DFT results

Q: What does EAM (force field) give for the (110) surface of Mg2NiCu [Fm-3m] (4.3 Å film)?
A: The E$_{surf}$ is 0.51 J/m2.

Task: estimate the PBEsol result for the (10-10) surface of LiRhSe2 [P-3m1] (16.3 Å film).
Answer: E$_{surf}$ 0.84 J/m2

Task: estimate the r2SCAN result for a (101)-oriented surface of YPdAs$_{2}$ [P4/nmm] (thickness t = 11.1 Å) (remark: doubtful: the cells may differ in a second way, such as a distortion that only some of them made, so their differences needn't come from the stated change).
Answer: E$_{surf}$ 0.90 J/m2

Q: What does SevenNet-0 (machine-learned potential) give for a (010)-oriented surface of FePt$_{3}$Ga [C2/c] (thickness t = 14.5 Å)?
A: The E$_{surf}$ is 1.38 J/m2.

Task: estimate the PBEsol result for a (110)-oriented surface of Hf$_{2}$Pt$_{2}$GaBi [I$\bar{4}$2d] (thickness t = 4.5 Å).
Answer: E$_{surf}$ 1.63 J/m2

Task: estimate the PBEsol result for a (001)-oriented surface of Ti$_{2}$Co$_{7}$ [Fmmm] (thickness t = 11.6 Å).
Answer: E$_{surf}$ 2.66 J/m2

Task: estimate the PBEsol result for an AuKCl2(100) slab [C2/m] (12.2 Å film).
Answer: E$_{surf}$ 0.07 J/m2

Task: estimate the r²SCAN+SOC result for a (10$\bar{1}$0)-oriented surface of Ba$_{2}$Al [P$\bar{6}$2m] (thickness t = 22.7 Å) (remark: doubtful: it includes the strain energy of another functional's geometry).
Answer: E$_{surf}$ 0.39 J/m2

Task: estimate the LDA result for a (010)-oriented surface of La$_{4}$CoCl$_{5}$ [C2/m] (thickness t = 8.7 Å) (remark: doubtful: it includes the strain energy of another functional's geometry).
Answer: E$_{surf}$ 0.66 J/m2

Task: estimate the PBEsol result for a (101)-oriented surface of Li$_{4}$IrO$_{4}$ [I4/m] (thickness t = 9.8 Å) (remark: not the ground state; doubtful: two programs disagree under PBEsol).
Answer: E$_{surf}$ 0.52 J/m2

Q: What does optB88-vdW give for a (10$\bar{1}$0)-oriented surface of RuIr [P$\bar{3}$m1] (thickness t = 4.7 Å) (remark: doubtful: it includes the strain energy of another functional's geometry)?
A: The E$_{surf}$ is 2.86 J/m2.

Q: What does r²SCAN+rVV10+SOC give for a (100)-oriented surface of LaCuAuGe$_{2}$ [I$\bar{4}$m2] (thickness t = 10.7 Å)?
A: The E$_{surf}$ is 1.47 J/m2.

Q: What does PET-OMAD-S (machine-learned potential) give for a (110)-oriented surface of Al$_{2}$SiTe [I$\bar{4}$2d] (thickness t = 14.7 Å)?
A: The E$_{surf}$ is 0.70 J/m2.

Q: What does r2SCAN give for a (010)-oriented surface of LaBiO$_{2}$Se [P2$_{1}$/m] (thickness t = 4.1 Å)?
A: The E$_{surf}$ is 0.53 J/m2.

Q: What does PBEsol give for a (100)-oriented surface of Na$_{4}$GaI$_{5}$ [C2/m] (thickness t = 19.7 Å)?
A: The E$_{surf}$ is 0.30 J/m2.

Task: estimate the optB88-vdW result for the (101) surface of Fe3Co2Pd [P4/mmm] (10.4 Å film) (remark: doubtful: it includes the strain energy of another functional's geometry).
Answer: E$_{surf}$ 2.45 J/m2

Q: What does PET-MAD-S 1.6 (machine-learned potential) give for a (11$\bar{2}$0)-oriented surface of Sc$_{2}$AsTe [P6$_{3}$/mmc] (thickness t = 3.9 Å)?
A: The E$_{surf}$ is 0.81 J/m2.

Task: estimate the LDA result for a (100)-oriented surface of PbB$_{2}$Se$_{4}$ [I422] (thickness t = 3.7 Å) (remark: doubtful: it includes the strain energy of another functional's geometry).
Answer: E$_{surf}$ 0.41 J/m2

Q: What does PET-OMat-S (machine-learned potential) give for a (110)-oriented surface of CrMn$_{2}$Ni [P4/mmm] (thickness t = 4.1 Å)?
A: The E$_{surf}$ is 2.00 J/m2.

Task: estimate the rev-vdW-DF2 result for a (001)-oriented surface of anticotunnite dilithium oxide (thickness t = 14.6 Å) (remark: doubtful: it includes the strain energy of another functional's geometry).
Answer: E$_{surf}$ 0.79 J/m2

Task: estimate the SevenNet-0 (machine-learned potential) result for a (0001)-oriented surface of D019 La$_{3}$Al (thickness t = 8.1 Å).
Answer: E$_{surf}$ 0.48 J/m2

Q: What does SOGGA give for a (11$\bar{2}$0)-oriented surface of Y$_{2}$ScN$_{3}$ [P$\bar{3}$m1] (thickness t = 5.0 Å) (remark: doubtful: it includes the strain energy of another functional's geometry)?
A: The E$_{surf}$ is 2.75 J/m2.

Q: What does PET-OMat-S (machine-learned potential) give for the (100) surface of LaTiAlGe2 [I-4m2] (6.1 Å film)?
A: The E$_{surf}$ is 1.26 J/m2.

Task: estimate the SevenNet-0 (machine-learned potential) result for a (11$\bar{2}$0)-oriented surface of Cr$_{2}$WMoN$_{4}$ [P$\bar{6}$m2] (thickness t = 4.2 Å).
Answer: E$_{surf}$ 1.59 J/m2